Zr2Ni2Sb (P4/mbm) / MACE-MPA-0 (machine-learned potential) / Hill shear modulus 39.48 GPa / isotropic Young's modulus in the Voigt–Reuss–Hill (VRH) scheme 106.9 GPa / single-crystal elastic constant C11 169.8 GPa / single-crystal elastic constant C12 88.01 GPa / single-crystal elastic constant C13 107.0 GPa / single-crystal elastic constant C33 154.3 GPa
stannite Cu2CdGeSe4 (I-42m) / DFT (PBEsol) / formation energy per atom -0.32 eV atom⁻¹
Cd4S2SeTe (Amm2, orthorhombic) / DFT (r2SCAN) / hole conductivity effective mass (directional harmonic mean) 0.286 m₀
Co3Cu2Ni (P-6m2, hexagonal) / EAM (force field) / bulk elastic modulus 147 GPa
Co4GePtRu2Si4 (I4mm, tetragonal) / DFT (PBEsol) / mass per unit volume 9.637 g/cc / average nearest-neighbor distance ⟨d_NN⟩ 2.411 Å / unit cell dimension a 3.947 Å / c 18.09 Å / Ge–neighbour distance averaged over the 14 closest atoms 2.797 Å / Pt–neighbour distance averaged over the 14 closest atoms 2.790 Å
Sc3InN4 (Pmmn), (100) surface, 8.0 Å film / DFT (LDA) / electron work function 3.67 eV
NbVO5 (C2/m), Ti substituting for Nb, 1 in 6 / DD-r²SCANH / calculated gap between the highest occupied and lowest unoccupied levels 3.290 eV / total spin moment per cell 1 μB / highest spin moment of any atom 0.808 μB
CuNb2Ti (P4mm, tetragonal), neutral titanium antisite on the niobium site (Ti_{Nb}) (next to 4 Cu, 8 Nb and 2 Ti), cell size N_atoms = 32 / r²SCAN+SOC / DOS near E_F (about ±0.4 eV) 1.003 states/eV per atom
ScRh2Si2 (I4/mmm), (100) surface, 7.9 Å film / r²SCAN+rVV10 / calculated E_gap 0.00 eV
HfO4Sn, (001)-oriented film, thickness t ≈ 10 Å (ordered-cell indices), Se substitution at the outermost O sites / HSEsol / calculated lowest direct bandgap 0.855 eV
CoPt2 (I4/mmm) / DFT (PBEsol) / calculated E_gap 0.00 eV
Sn3GeSe4 (Pm), Te substituting for Se (site 1 of 4), 1 in 16 / PET-OMAD-S (machine-learned potential) (remark: doubtful: it includes the strain energy of another functional's geometry) / substitution energy 0.35 eV
Pd5SnP (P4/mmm), Ge substituting for Sn, 1 in 4 / DFT (PBEsol) / DOS near E_F (about ±0.4 eV) 0.404 states/eV per atom
Al2AsIn2P3 (Cm, monoclinic) / hybrid DFT (HSE06) / calculated E_gap 1.61 eV
Sr5Se4Te (I4/m), (001) surface, 6.3 Å film / r²SCAN+D3(BJ) / surface energy σ 0.48 J m⁻²
(001) GeNbTa surface (Pnma, orthorhombic), 4.2 Å thick layer / BEEF-vdW / electron work function 4.58 eV